First-principles data

gaseous Os(C5Me5)(C11H11) (C11H11 has SMILES Cc1ccc(C)[c-]2cccc12), from a hypothetical P21/c polymorph, 4 formula units per primitive cell, isotypic with the Ru analogue by rev-vdW-DF2 => dipole moment 1.32 D, mean Os-C bond length 2.203 Å
pristine palladium (111) substrate, C atom (bonded to 3 C and Ru) of intact adsorbed Ru(EtCp)2, surface coverage 0.95 nm⁻² by PBEsol ΔSCF on r2SCAN+rVV10 geometries (remark: not checked against measurements; partly dissociated, with a bond stretched by over 18%) => core-level C 1s binding-energy shift (relative to C bonded to 3 C and Ru in gaseous Ru(EtCp)2, after adding the adsorbate-free surface's work function) -0.01 eV
gallium zinc oxide (amorphous, 1 Ga per 2 Zn), Zn atom (with a share of the trapped electrons; neighbours O at 2.02, 2.03 and 2.16 Å; nearest metal Zn at 2.34 Å; 2.7 Å from the defect) at interstitial H (charge -1; as a hydroxyl; nearest metals Zn at 2.4 Å, Zn at 2.4 Å, Zn at 2.4 Å, Zn at 2.7 Å and Ga at 2.9 Å) by HSE06 on r2SCAN geometries (remark: such values missed their lab check; a learned potential made the glass; it may ionize in a larger cell; metals trap two of the electrons, and in HSE06 such forms are almost never as stable as charge +1; includes a lasting rearrangement of the glass) => quadrupole coupling C_Q of ⁶⁷Zn -22.1 MHz, field-gradient asymmetry η 0.68
alpha-aluminum(III) oxide (#167), carbon–zinc defect pair (C_{O}–Zn_{Al}), spin-1/2 center with charge +2 and roughly C1 symmetry by DD-PBE0 on HSE06 geometries => net spin on all the Al atoms 0.07 electrons, net spin on all the C atoms 0.61 electrons, net spin on all the O atoms 0.27 electrons, net spin on all the Zn atoms 0.05 electrons
indium gallium oxide (amorphous, 3 In per 1 Ga), O atom (bonded to 4 In; 2.77 Å from the defect) at an O vacancy (charge 0; the missing O was bonded to 4 In; nearest metals In at 1.8 Å, In at 2.0 Å, In at 2.4 Å, In at 2.6 Å and In at 3.3 Å) by LAK on r2SCAN geometries (remark: such values missed their lab check; a learned potential made the glass; it may ionize in a larger cell) => quadrupole coupling C_Q of ¹⁷O 2.94 MHz
clean (10-10) surface of GaN following HBr adsorption to a coverage of 4.1 molecules/nm², lateral cell area of 0.99 nm² by RPBE//r2SCAN+rVV10 => shift of the vacuum level from the unmodified surface (against the potential deep in the slab) 1.19 eV
AlN(10-10) with one OH on each top Al and one H on each top N, after 2.2 OH per nm² are replaced by Br, lateral cell area of 0.93 nm² by r2SCAN+rVV10 (remark: the starting surface has a lower form) => highest occupied level of the slab's upper half (relative to vacuum) -7.33 eV, lowest unoccupied level of the slab's upper half (relative to vacuum) -2.44 eV
amorphous In-Ga-Zn-O (In:Ga:Zn = 1:2:1), Ga atom (bonded to 5 O; 3.97 Å from the defect) at an O vacancy (charge 0; the missing O was bonded to 1 In and 2 Ga; nearest metals Ga at 1.5 Å, Ga at 1.6 Å, In at 2.3 Å, Zn at 2.9 Å and Zn at 2.9 Å) by DFT-r2SCAN (remark: not checked against measurements; a learned potential made the glass; with the core hole its sign may differ) => initial-state Ga 1s binding-energy shift (relative to its element's mean in the defect-free film) -0.23 eV, initial-state Ga 1s binding-energy shift (relative to the same atom without the defect) -0.09 eV
magnesium monoxide (#225), sodium–vacancy defect pair (Na_{Mg}–V_{O}), charge -1, atom: O with 5 Mg at 2.01 to 2.09 Å and 1 Na at 2.24 Å, 2.2 Å from the defect by r2SCAN ΔSCF (remark: such values missed their lab check) => core-level O 1s binding-energy shift (relative to the perfect crystal) -0.80 eV, initial-state part of the O 1s shift (relative to the perfect crystal) -0.84 eV, final-state (screening) part of the O 1s shift (relative to the perfect crystal) 0.04 eV
orthorhombic molybdic anhydride, interstitial tungsten (W_{i}) by r2SCAN+rVV10 (remark: this charge state isn't settled) => distance from the W atom to its nearest neighbour, O (charge +6) 1.85 Å, distance from the W atom to its nearest neighbour, O (charge +5) 1.82 Å, distance from the W atom to its nearest neighbour, O (charge +4) 1.80 Å, distance from the W atom to its nearest neighbour, O (charge +3) 1.78 Å, distance from the W atom to its nearest neighbour, O (charge 0) 1.85 Å
gaseous AlCl(NMe2)2, name: chlorobis(dimethylamido)aluminium by G0W0@ωB97X-D3(BJ)//ωB97X-D3(BJ) => binding energy of occupied level 1 (counted from the highest, with levels of like energy grouped) 8.5 eV
indium gallium oxide (amorphous, 1 In per 5 Ga), Ga atom (bonded to 5 O; 3.07 Å from the defect) at an O vacancy (charge 0; the missing O was bonded to 1 In and 2 Ga; nearest metals In at 1.8 Å, Ga at 1.8 Å, Ga at 3.0 Å, Ga at 3.1 Å and Ga at 3.5 Å) by DFT-r2SCAN (remark: such values missed their lab check; a learned potential made the glass) => quadrupole coupling C_Q of ⁷¹Ga -22.4 MHz, field-gradient asymmetry η 0.63